Relaxed structures from a DFT study of N on O's site next to a vacancy of Y in Y2O3 (Ia-3)

They can include metastable forms, forms that only their symmetry keeps from distorting, and reference structures, such as a clean host or a free molecule. Many lattices were held, and may come from another functional. Learned potentials proposed many of the starting structures, and made any amorphous part.

A supercell with the defect (1 N, 47 O and 31 Y atoms, charge +2), relaxed in r2SCAN:
79
Lattice="0 10.6089 0 0 0 -10.6089 -10.6089 0 0" pbc="T T T"
Y -5.37 0.023 -10.586
Y -2.673 2.362 -10.603
Y -7.867 8.208 -10.554
Y -0.05 0.131 -10.512
Y -10.527 5.212 -10.549
Y -2.797 7.689 -10.489
O -3.803 3.924 -9.564
O -9.109 6.663 -9.554
O -6.819 1.365 -9.538
O -1.513 9.277 -9.536
O -1.071 1.546 -9.237
O -9.558 3.785 -9.24
O -1.394 6.381 -9.238
O -4.305 6.802 -9.223
O -6.355 9.088 -9.235
O -9.235 9.548 -9.227
O -3.94 1.054 -9.129
O -6.68 4.254 -9.128
Y -5.313 2.655 -8.284
Y -0.001 7.953 -8.318
Y -2.992 5.279 -7.972
Y -7.596 10.583 -7.952
Y -2.353 0.018 -7.914
Y -8.288 5.302 -7.915
Y -0.008 2.704 -7.589
Y -5.367 7.934 -7.582
O -9.217 1.038 -6.858
O -1.388 4.268 -6.832
O -6.712 6.338 -6.769
O -3.945 9.534 -6.813
O -6.327 1.466 -6.675
O -4.256 3.809 -6.688
O -9.597 6.826 -6.713
O -1.055 9.116 -6.605
O -9.117 3.912 -6.374
O -3.847 6.661 -6.409
O -1.469 1.367 -6.334
O -6.79 9.229 -6.342
Y -10.444 0.024 -5.438
Y -2.689 8.145 -5.391
Y -7.926 2.353 -5.331
Y -2.64 2.994 -5.317
Y -5.329 5.301 -5.316
Y -0.006 5.382 -5.256
Y -5.281 10.585 -5.316
Y -8.042 7.606 -5.225
O -6.761 3.905 -4.268
O -1.648 6.604 -4.317
O -9.064 9.361 -4.329
O -3.783 1.364 -4.232
O -9.56 1.529 -3.978
O -9.079 6.12 -3.956
O -1.061 3.795 -3.934
O -6.281 6.825 -3.919
O -4.031 9.116 -3.889
O -6.659 1.031 -3.814
O -3.93 4.259 -3.808
Y -5.308 2.667 -3.018
Y -8.272 0.029 -2.766
Y -2.351 5.293 -2.75
Y -7.602 5.297 -2.672
Y -3.096 0.082 -2.532
Y -10.594 2.679 -2.351
Y -5.281 7.945 -2.316
N -0.419 8.322 -1.763
O -1.369 1.018 -1.549
O -9.208 4.226 -1.471
O -3.81 6.41 -1.453
O -6.799 9.511 -1.494
O -4.274 1.492 -1.368
O -6.317 3.769 -1.369
O -0.664 7.139 -1.409
O -9.885 8.753 -1.429
O -9.126 1.293 -1.067
O -1.476 4.003 -1.057
O -6.729 6.664 -1.038
O -3.89 9.275 -0.995
Y -7.932 2.965 -0.01
Y -5.293 5.269 -0.01

A supercell with the defect (1 N, 47 O and 31 Y atoms, charge +2), relaxed in HSE06:
79
Lattice="0 10.6089 0 0 0 -10.6089 -10.6089 0 0" pbc="T T T"
Y -5.372 0.023 -10.581
Y -2.677 2.36 -10.597
Y -0.056 0.135 -10.508
Y -10.526 5.207 -10.544
Y -2.805 7.686 -10.482
Y -7.862 8.208 -10.547
O -3.809 3.924 -9.562
O -9.109 6.66 -9.551
O -6.818 1.365 -9.539
O -1.515 9.276 -9.533
O -1.072 1.545 -9.237
O -9.558 3.786 -9.239
O -1.397 6.382 -9.241
O -4.303 6.798 -9.221
O -6.356 9.09 -9.233
O -9.237 9.547 -9.231
O -3.941 1.056 -9.126
O -6.682 4.251 -9.131
Y -5.315 2.656 -8.286
Y 0 7.949 -8.324
Y -2.997 5.276 -7.969
Y -7.593 10.586 -7.953
Y -2.349 0.015 -7.909
Y -8.29 5.304 -7.913
Y -0.009 2.706 -7.587
Y -5.365 7.936 -7.578
O -9.214 1.041 -6.86
O -1.391 4.262 -6.833
O -6.71 6.339 -6.769
O -3.942 9.534 -6.809
O -6.334 1.468 -6.676
O -4.257 3.809 -6.688
O -9.593 6.826 -6.716
O -1.056 9.117 -6.602
O -9.12 3.911 -6.379
O -3.853 6.661 -6.409
O -6.778 9.232 -6.35
O -1.462 1.365 -6.334
Y -10.43 0.025 -5.446
Y -2.693 8.142 -5.392
Y -7.927 2.357 -5.332
Y -2.639 2.993 -5.319
Y -5.331 5.302 -5.316
Y -0.006 5.383 -5.257
Y -5.282 10.59 -5.32
Y -8.038 7.604 -5.228
O -6.756 3.905 -4.265
O -1.654 6.597 -4.32
O -9.042 9.373 -4.338
O -3.79 1.368 -4.229
O -9.559 1.529 -3.978
O -9.062 6.108 -3.977
O -1.065 3.794 -3.935
O -6.282 6.824 -3.916
O -4.025 9.121 -3.888
O -6.659 1.038 -3.818
O -3.932 4.256 -3.811
Y -5.312 2.671 -3.019
Y -8.267 0.039 -2.772
Y -2.355 5.284 -2.758
Y -7.602 5.297 -2.674
Y -3.115 0.09 -2.526
Y -10.6 2.677 -2.347
Y -5.283 7.943 -2.311
N -0.391 8.303 -1.773
O -1.381 1.017 -1.545
O -9.212 4.226 -1.468
O -6.807 9.512 -1.488
O -4.28 1.494 -1.362
O -6.326 3.773 -1.37
O -3.804 6.41 -1.449
O -0.647 7.143 -1.406
O -9.881 8.741 -1.426
O -9.14 1.297 -1.069
O -1.474 3.998 -1.057
O -6.723 6.666 -1.037
O -3.902 9.273 -0.996
Y -7.934 2.968 -0.01
Y -5.297 5.266 -0.008

A supercell with the defect (1 N, 47 O and 31 Y atoms, charge +2), relaxed in PBEsol:
79
Lattice="0 10.6089 0 0 0 -10.6089 -10.6089 0 0" pbc="T T T"
Y -5.369 0.023 -10.584
Y -2.675 2.357 -10.599
Y -0.058 0.132 -10.512
Y -10.526 5.207 -10.546
Y -2.803 7.686 -10.488
Y -7.861 8.211 -10.547
O -3.813 3.924 -9.565
O -6.812 1.367 -9.537
O -9.114 6.663 -9.549
O -1.511 9.275 -9.525
O -1.074 1.54 -9.236
O -9.555 3.79 -9.239
O -1.397 6.384 -9.241
O -4.303 6.796 -9.225
O -6.354 9.095 -9.233
O -9.235 9.546 -9.229
O -3.937 1.058 -9.132
O -6.683 4.251 -9.137
Y -5.314 2.656 -8.292
Y 0 7.95 -8.324
Y -2.999 5.277 -7.974
Y -7.588 10.586 -7.954
Y -2.345 0.014 -7.909
Y -8.293 5.303 -7.916
Y -0.009 2.705 -7.588
Y -5.364 7.937 -7.581
O -9.209 1.044 -6.856
O -1.394 4.259 -6.832
O -6.711 6.341 -6.769
O -3.942 9.532 -6.809
O -6.332 1.466 -6.679
O -4.255 3.816 -6.694
O -9.593 6.819 -6.715
O -1.057 9.118 -6.601
O -9.125 3.909 -6.383
O -3.854 6.663 -6.417
O -6.775 9.231 -6.354
O -1.458 1.368 -6.336
Y -10.427 0.027 -5.447
Y -2.697 8.144 -5.394
Y -7.927 2.353 -5.334
Y -2.64 2.995 -5.322
Y -5.33 5.302 -5.321
Y -0.01 5.379 -5.261
Y -5.282 10.587 -5.32
Y -8.036 7.598 -5.232
O -6.755 3.905 -4.27
O -1.659 6.589 -4.324
O -9.033 9.374 -4.34
O -3.797 1.37 -4.228
O -9.558 1.528 -3.98
O -9.064 6.105 -3.983
O -1.069 3.795 -3.935
O -6.284 6.816 -3.917
O -4.034 9.124 -3.892
O -6.662 1.041 -3.825
O -3.932 4.253 -3.82
Y -5.312 2.669 -3.025
Y -8.265 0.04 -2.772
Y -2.36 5.281 -2.759
Y -7.597 5.296 -2.677
Y -3.111 0.091 -2.526
Y -10.6 2.679 -2.345
Y -5.285 7.945 -2.312
N -0.422 8.334 -1.694
O -1.385 1.029 -1.535
O -9.21 4.223 -1.468
O -3.815 6.414 -1.452
O -6.799 9.511 -1.485
O -4.28 1.49 -1.366
O -6.324 3.775 -1.374
O -0.66 7.135 -1.377
O -9.867 8.751 -1.403
O -9.14 1.298 -1.071
O -1.472 4.001 -1.06
O -6.727 6.666 -1.041
O -3.898 9.275 -0.998
Y -7.933 2.97 -0.013
Y -5.298 5.269 -0.013

A supercell with the defect (1 N, 47 O and 31 Y atoms, charge +2), relaxed in RPBE:
79
Lattice="0 10.6089 0 0 0 -10.6089 -10.6089 0 0" pbc="T T T"
Y -5.367 0.023 -10.589
Y -2.672 2.362 -10.605
Y -7.865 8.209 -10.556
Y -0.048 0.134 -10.51
Y -10.525 5.209 -10.549
Y -2.799 7.687 -10.486
O -3.797 3.925 -9.57
O -9.103 6.66 -9.558
O -6.824 1.36 -9.54
O -1.517 9.279 -9.537
O -1.065 1.555 -9.241
O -9.564 3.777 -9.241
O -1.391 6.378 -9.234
O -4.31 6.806 -9.223
O -6.348 9.081 -9.237
O -9.235 9.549 -9.223
O -3.94 1.05 -9.125
O -6.678 4.257 -9.12
Y -5.313 2.654 -8.283
Y 0 7.953 -8.318
Y -2.989 5.278 -7.971
Y -2.353 0.016 -7.911
Y -8.288 5.303 -7.913
Y -7.596 10.58 -7.95
Y -0.01 2.705 -7.582
Y -5.365 7.934 -7.578
O -9.225 1.025 -6.86
O -1.384 4.275 -6.835
O -6.708 6.333 -6.774
O -3.946 9.539 -6.818
O -6.326 1.472 -6.67
O -4.26 3.803 -6.684
O -9.597 6.833 -6.707
O -1.049 9.107 -6.598
O -9.113 3.913 -6.368
O -3.836 6.659 -6.403
O -1.478 1.363 -6.323
O -6.794 9.231 -6.333
Y -10.45 0.018 -5.428
Y -2.681 8.145 -5.384
Y -7.928 2.35 -5.328
Y -2.639 2.995 -5.315
Y -5.331 5.302 -5.316
Y -5.279 10.584 -5.314
Y -0.006 5.392 -5.247
Y -8.048 7.612 -5.216
O -6.77 3.908 -4.269
O -1.636 6.618 -4.303
O -9.076 9.353 -4.318
O -3.775 1.361 -4.237
O -9.567 1.534 -3.978
O -1.056 3.793 -3.935
O -9.095 6.142 -3.931
O -6.28 6.836 -3.923
O -4.027 9.111 -3.889
O -6.657 1.024 -3.806
O -3.933 4.265 -3.799
Y -5.308 2.665 -3.017
Y -8.275 0.026 -2.763
Y -7.607 5.301 -2.672
Y -2.35 5.297 -2.747
Y -3.084 0.078 -2.538
Y -10.595 2.678 -2.352
Y -5.28 7.946 -2.317
N -0.419 8.326 -1.823
O -1.355 1.005 -1.566
O -9.211 4.228 -1.478
O -3.815 6.409 -1.456
O -9.877 8.761 -1.469
O -6.793 9.511 -1.5
O -4.269 1.492 -1.371
O -6.314 3.758 -1.364
O -0.673 7.139 -1.445
O -9.116 1.289 -1.059
O -1.483 4.005 -1.052
O -6.738 6.66 -1.035
O -3.877 9.277 -0.993
Y -7.932 2.962 -0.01
Y -5.295 5.267 -0.011
